HfZr2CN2 (space group P-3m1); PBE (remark: doubtful: it includes the strain energy of another functional's geometry); heat of formation -1.61 eV atom⁻¹